Computed values

r²SCAN+rVV10 predicts that the reaction O-SiCl3* + N2H4 → O-SiCl2(NHNH2)* + HCl (co-reactant's ligand exchange; following O-H* + SiCl4 → O-SiCl3* + HCl; the grafted Si is bonded to one O of the surface) on low-cristobalite SiO2(101) carrying 4.9 single (Q³) SiOH groups per 100 Å² (calculated in a cell of 1.63 square nanometers) has a zero-point correction to the activation barrier (from the adsorbed state) of -0.21 eV, a zero-point correction to the transition-state energy (relative to the separated reactants) of -0.12 eV, a zero-point correction to the adsorption energy before reaction of 0.09 eV and a zero-point correction to the reaction energy (from the separated reactants to the separated products) of -0.09 eV.
r²SCAN-D4/SMD//B3LYP-D4 gives the aqueous cleavage of the Al-N bond of Al(OH)2(H2O)-NHAl(OH)2(H2O) (a cluster model of AlN) by acid hydrolysis with H3O⁺ (3 further explicit waters, etchant at 1 mol/L, hydrolysis) (remark: this method missed its lab check; includes the metal's uptake of water; the metal may hold too few waters; forms with a further bridge, which can be much lower, were left out) a Gibbs energy of the product complex relative to the separated reactants (25 °C) of -98.6 kJ/mol.
DLPNO-CCSD(T)/CBS//B3LYP-D4 plus ωB97M-V/SMD solvation predicts that H3O⁺-mediated Si–N hydrolysis in the SiN_x cluster model SiF3-N(SiH3)2 in aqueous acid (no further explicit solvent waters, etchant at 1 M, associative pathway) (remark: this method missed its lab check; with so few waters the barrier may be far off; ωB97M-V's Si-N barriers are far below those from measured etch rates) has a Gibbs energy barrier at 25 °C (largest rise from the reactants or any minimum reached first) of 96.0 kJ/mol and a log10 of the Eyring rate per bond in s⁻¹ (25 °C, 1 mol/L of etchant) of -4.0.
rev-vdW-DF2 + harmonic transition-state theory predicts that outward diffusion of B at the Si/Ti-terminated TiSi(210) surface (axes b < c < a, 1.0 B atoms/nm², from its most stable site up to 2.15 Å deep to that on the surface) (remark: not checked against measurements; run without spin, though it may be magnetic; a host atom moved far off its site; the saddle leads to a state with a displaced host atom) has a log10 of the rate constant in s⁻¹ (200 °C) of -9.6, a log10 of the rate constant in s⁻¹ (300 °C) of -5.6 and a log10 of the rate constant in s⁻¹ (400 °C) of -2.9.
PBEsol ΔSCF on r²SCAN+rVV10 geometries gives a surface O atom (bonded to H and Al, and to Si of the adsorbate; donating an H bond to O; level with the adsorbate-free surface's top heavy atom) beside intact adsorbed SiH2Cl2 on OH/H-terminated AlN(10-10) (one OH on each top-layer Al, one H on each top-layer N) (adsorbate coverage of 1.08 per nm²) (remark: its lab check passed, but had no case like this; the surface is metastable, as it has a lower form) a core-level O 1s binding energy (from the vacuum level of the adsorbate-free surface, calibrated to one measured line) of 537.62 eV.
r²SCAN on HSE06 geometries gives a Be–Mn defect pair (Be_i–Mn_Ga) in gallium nitride (GaN) (charge +2, spin 2, about Cs symmetry, nucleus: Ga with 4 N at 1.92 to 1.95 Å, 3.24 Å from the atom with the most spin, mean of 2 alike) (remark: the sign means little, as η is near 1) a quadrupole coupling eQVzz/h of ⁶⁹Ga of 6.26 MHz.
PBEsol on r²SCAN geometries predicts that vacancy-assisted Sn migration in tantalum carbide (TaC) (Fm-3m, No. 225) (Ta-site substitutional–vacancy pair, vacancy also on the Ta site) (remark: the same calculation in r2SCAN missed its lab check) has an activation energy of diffusion at a fixed vacancy concentration of 5.31 eV.
r²SCAN ΔSCF on HSE06 geometries predicts that an N atom (bonded to 3 Ga at 1.84 to 1.85 Å; 2.1 Å from the defect's centre; 6.1 Å into the GaN from the interface at the N face (000-1) of GaN) at a Ga vacancy (charge -3; 6.1 Å into the GaN from the interface at the Ga face (0001) of GaN) in a stack of Al2O3 on (0001) GaN (remark: atoms' shifts narrowly missed their lab check; one small model of the interface; the glass has partly ordered) has a core-level N 1s binding-energy shift (relative to the same atom without the defect) of -2.34 eV.